First-principles data

We ran HISS+SOC on GeHf₃O₈ [I4̄2m] and found that its theoretical electronic band gap is 7.27 eV.

We ran PBEsol on Ca₂Sb₂SeSr₂ [I4/mmm] and found that its electron effective mass m* is 0.26 m_0.

We ran rVV10 on C₈H₈N₁₈O₈ [P1̄] (-1% biaxial strain in the (001) plane) and found that its theoretical smallest valence-to-conduction band gap at the same k-point is 1.508 eV.

When ZnIn2GeO6 [P-3m1] is calculated with r2SCAN+D3(BJ), the volume per atom is 12.4 Å^3/atom.

When MnO₈PbSb₂ [Cmmm] (on the lattice of MnSnSb2O8) is calculated with r2SCAN, the theoretical electronic band gap is 0.00 eV.

We ran HSE06+D3 on AlClS [R3m] and found that its bulk modulus is 23 GPa.

When Fe₂In₃ [P3̄m1] (-1% biaxial strain in the (0001) plane) is calculated with HSE06, the volume per atom is 19.7 Å^3/atom.

We ran SOGGA on Al₄Ti₂Y [I4/mmm] and found that its ΔH_f is -0.43 eV/atom.

When AlTe₆Y₃ [R3̄] is calculated with PBEsol (remark: doubtful: the gap is so narrow that the bands may be inverted), the electron effective mass m* is 0.41 m_0.

When AuSb₂U [P4/nmm] is calculated with PET-OMat-S (machine-learned potential) (remark: not the ground state), the volume per atom is 23.9 Å^3/atom.

When Ba4NiBiO8 [Cmmm] (+3% uniaxial strain along [001]) is calculated with r2SCAN, the theoretical electronic band gap is 0.00 eV.

We ran PBEsol on C₄H₇I₂NSe₂ [Cc] and found that its theoretical smallest valence-to-conduction band gap at the same k-point is 2.196 eV.